Calculated properties

1. SbOBr3 → SbOBr2 + Br (gas phase): ωB97M-V//ωB97X-D3(BJ) (remark: not checked against measurements) bond dissociation energy at 0 K 2.02 eV
2. sinoite (disilicon dinitride oxide), point defect O_N, charge 0, spin 1/2, about C1 symmetry, nucleus: Si with 1 O at 1.62 Å and 2 N at 1.75 Å, with the most spin: r²SCAN on HSE06 geometries (remark: this charge is never the stable one; the isotropic part lacks core polarization) isotropic ²⁹Si hyperfine coupling a -999 MHz, axial ²⁹Si hyperfine coupling b (A∥ = a + 2b) -59.2 MHz
3. amorphous oxide with a metal composition of In:Ga:Zn = 1:1:4, O atom (bonded to 4 Zn; 2.67 Å from the defect) at an O vacancy (charge +2; the missing O was bonded to 1 Ga and 3 Zn; nearest metals Zn at 1.8 Å, Zn at 2.3 Å, Zn at 2.3 Å, Ga at 2.3 Å and Ga at 3.2 Å): HSE06 on r²SCAN geometries (remark: such values missed their lab check; a learned potential made the glass; includes a lasting rearrangement of the glass) quadrupole coupling C_Q of ¹⁷O -2.82 MHz
4. gaseous W(NtBu), name: (tert-butylimido)tungsten: ωB97X-D3(BJ) zero-point energy 3.461 eV
5. hydrogenated amorphous silicon carbonitride (SiCN:H) with 39% H (modelled as Si36N22C28H54), reaction Si-H + HCl → Si-Cl + H2 of one molecule with one Si-H bond, at one 1.49 Å bond picked as typical, with the attacked Si bonded to 2 H and 2 C, and the leaving H to 1 Si: transition-state theory on r²SCAN+rVV10 (remark: not checked against measurements; the glass is a bond-switching model; no tunnelling or back reaction) log10 of the prefactor in s⁻¹ (including the zero-point term, 900 °C) 12.8
6. am-InGaZnO4, In atom (neighbours O at 2.03, 2.10, 2.13, 2.13 and 2.30 Å; nearest metal Ga at 2.89 Å; 2.46 Å from the defect) at interstitial H (charge +1; as a hydroxyl; nearest metals In at 2.5 Å, Ga at 2.5 Å, Zn at 2.5 Å, In at 2.5 Å and In at 3.0 Å): r²SCAN ΔSCF (remark: not checked against measurements; a learned potential made the glass; without the cell's charged background, about 0.2 eV higher per unit of positive charge) core-level In 3d binding-energy shift (relative to its element's mean in the defect-free film) 0.24 eV
7. F-43m GaAs with [Mg_Ga] = 1.4×10²¹ cm⁻³ (6.25% of Ga sites), neutral dopants arranged periodically, fixed undoped r2SCAN cell, without spin-orbit interaction: TASK on r²SCAN geometries (remark: not checked against measurements) Fermi level below the valence band edge (undoped host with as many holes in jellium) 0.362 eV
8. amorphous TiO2 with 4.1 OH/nm², reaction O-H* + Ru(tmm)(CO)3 → O-Ru(CO)3(tmm·H)* (Ru(tmm)(CO)3 = tricarbonyl(trimethylenemethane)ruthenium) at a full inhibitor layer of bis(dimethylamino)dimethylsilane (bound by SiMe2(NMe2)2 + H* → SiC4H12N* + C2H7N; 2.0 per nm²), less one molecule per cell,, 10 Pa gas pressure, 1.46 nm² cell: transition-state theory on ωB97M-V//r²SCAN+rVV10 (remark: not checked against measurements; one patch of a glass that a learned potential made; with estimated vibrations) Arrhenius activation energy of the reaction from the adsorbed state (250 °C) 1.42 eV, log10 of the rate constant of the reaction from the adsorbed state in s⁻¹ (250 °C) -0.9, log10 of the reverse rate constant in s⁻¹ (250 °C) -0.2, log10 of the forward rate per site in s⁻¹, ignoring the reverse reaction (250 °C) -7.0
9. gaseous GeHMeCl2⁺, doublet, cation of: dichloro(methyl)germane: ωB97X-D3(BJ) zero-point energy 1.297 eV, lowest harmonic wavenumber 107 cm-1, highest harmonic wavenumber 3193 cm-1
10. Al(NMe2)3 adsorbed on bare Si(100), with buckled dimers (p(2×2)), non-dissociative adsorption, θ = 0.85 nm⁻²: HSE06-D3//r²SCAN+rVV10 (remark: the same calculation in r2SCAN+rVV10 missed its lab check; counts from the monomer, though the vapour can be largely dimers) adsorption energy (negative if bound) -4.13 eV
11. m-hafnia, point defect Pd_Hf, ground-state configuration in each charge state: hybrid DFT (HSE06) (remark: not checked against measurements) change in formation energy at a hydrostatic volume change of -1.5% (charge -2, Fermi level at the valence band top) 109 meV, change in formation energy at a hydrostatic volume change of +1.5% (charge -2, Fermi level at the valence band top) -102 meV, change in formation energy at -2% biaxial strain in the (001) plane (charge -2, Fermi level at the valence band top) 490 meV, change in formation energy at +2% biaxial strain in the (001) plane (charge -2, Fermi level at the valence band top) -371 meV, change in formation energy at -1% strain under uniaxial stress along [100] (charge -2, Fermi level at the valence band top) 76 meV, change in formation energy at +1% strain under uniaxial stress along [100] (charge -2, Fermi level at the valence band top) -86 meV
12. Y,F-codoped monoclinic ZrO2 (P21/c) with Y on 3.12% of cation sites and F on 1.56% of anion sites, stress-free, Zr31YO63F SQS supercell, one configuration: HSE06 on r²SCAN+rVV10 geometries (remark: not checked against measurements) energy relative to the polar Pca21 phase -59.7 meV per formula unit